Simulation summary

RuNiGaSi (space group No. 47) by DFT-PBEsol => formation enthalpy -0.43 eV/atom
ZnCd3Se2Te2 (space group No. 35) by LAK (remark: doubtful: it includes the strain energy of another functional's geometry) => formation enthalpy -0.69 eV/atom
Li3Lu3Zn2Ag (space group No. 189) by DFT-PBEsol => formation enthalpy -0.15 eV/atom
Hf3ZrS2Se4Te2 (space group No. 8) by r2SCAN+D3(BJ) => formation enthalpy -1.49 eV/atom
Sc2AuCuGe2 (space group No. 156) by DFT-r2SCAN => formation enthalpy -0.75 eV/atom
stannite Cu2HgGeTe4 (space group I-42m) by r2SCAN+D3(BJ) (remark: doubtful: it includes the strain energy of another functional's geometry) => formation enthalpy -0.12 eV/atom
LaAlSe2 (space group No. 4) by rMS-RPBEl => formation enthalpy -1.30 eV/atom
Ta2Al (space group P63/mmc) by PET-MAD-S 1.6 (machine-learned potential) => formation enthalpy -0.17 eV/atom [measured: Ta2Al (P42/mnm): formation enthalpy -34.2 kJ/mol (298 K, Knudsen effusion mass spectrometry)]
MgRuO4 (space group No. 13) by DFT-r2SCAN => formation enthalpy -1.57 eV/atom
Na2InGaSe4 (space group I-42m) by DFT-PBEsol => formation enthalpy -0.76 eV/atom
Na3AlGa2O6 (space group No. 12) by MACE-MPA-0 (machine-learned potential) => formation enthalpy -2.19 eV/atom
Ag10InSn (space group No. 12) by vdW-DF3-opt2 => formation enthalpy -0.02 eV/atom
NaFeO6Cl (space group No. 149) by TM => formation enthalpy -0.51 eV/atom
LiIrS2 (space group R-3m) by DFT-r2SCAN => formation enthalpy -0.84 eV/atom
MgScZr2 (space group No. 99) by RPA@r2SCAN => formation enthalpy 0.00 eV/atom
TiNbAu (space group P-3m1) by RPA@r2SCAN => formation enthalpy -0.24 eV/atom
NbRu (space group No. 59) by TM => formation enthalpy 0.08 eV/atom
Ag4Al (space group No. 71) by DFT-PBEsol => formation enthalpy -0.06 eV/atom
CaMg3Au4 (space group No. 123) by DFT-PBEsol => formation enthalpy -0.61 eV/atom
GeMo3C3Sn (space group No. 38) by BEEF-vdW => formation enthalpy 0.56 eV/atom
Mo3Ru (space group P2/m) by r2SCAN+SOC (remark: doubtful: it includes the strain energy of another functional's geometry) => formation enthalpy 0.12 eV/atom
Na3ZnF6 (space group R3) by DFT (LDA) (remark: doubtful: it includes the strain energy of another functional's geometry) => formation enthalpy -2.49 eV/atom
AsP3 (space group No. 164) by optPBE-vdW => formation enthalpy 0.04 eV/atom
Mg2Sn4Bi3As (space group No. 8) by DFT (LDA) (remark: doubtful: it includes the strain energy of another functional's geometry) => formation enthalpy -0.06 eV/atom